First-principles data

TlInSe2 (R-3m)
functional: HSE06+D3
magnetization M: 0.00 Bohr magnetons per atom

MgSe2O5 (Pbcn)
functional: r²SCAN+rVV10
magnetization M: 0.00 Bohr magnetons per atom

Te8Se (C2)
functional: r²SCAN
magnetization M: 0.00 Bohr magnetons per atom

VO2F (Cmm2)
functional: r²SCAN+U
magnetization M: 0.00 Bohr magnetons per atom

Ir$_{4}$LuSc$_{3}$ (Im$\bar{3}$m)
functional: r²SCAN
magnetization M: 0.00 Bohr magnetons per atom

(ClF$_{2}$)(AsF$_{6}$) (difluorochloronium hexafluoroarsenate) (C2/c)
functional: r²SCAN+rVV10
magnetization M: 0.00 Bohr magnetons per atom

Ti$_{2}$CH$_{2}$ (P$\bar{3}$m1)
functional: r²SCAN+D4
magnetization M: 0.00 Bohr magnetons per atom

AgCu$_{3}$Na$_{2}$O$_{6}$ (P$\bar{1}$)
functional: r²SCAN+U
magnetization M: 0.00 Bohr magnetons per atom

CuH$_{9}$Li$_{3}$Pd$_{2}$ (P4/mmm)
functional: r²SCAN
magnetization M: 0.00 Bohr magnetons per atom

ordered Mg$_{0.5}$Zn$_{0.5}$NbN$_{2}$ (R3m)
functional: r²SCAN
magnetization M: 0.00 Bohr magnetons per atom

ordered Ag$_{3}$HgZr$_{0.5}$Ti$_{0.5}$Nb$_{3}$O$_{12}$ (R3)
functional: r²SCANh
magnetization M: 0.00 Bohr magnetons per atom

BiS$_{4}$Tl (P4/nbm)
functional: vdW-DF3-opt2
magnetization M: 0.00 Bohr magnetons per atom

HSeY (P$\bar{6}$m2)
functional: r²SCAN
magnetization M: 0.00 Bohr magnetons per atom

beta-silicon nitride (P6$_{3}$/m)
functional: r²SCAN
magnetization M: 0.00 Bohr magnetons per atom

N$_{4}$OTi$_{5}$ (C2/m)
functional: r²SCAN
magnetization M: 0.00 Bohr magnetons per atom

As$_{2}$MoTe$_{2}$ (P3m1)
functional: r²SCAN+rVV10
magnetization M: 0.00 Bohr magnetons per atom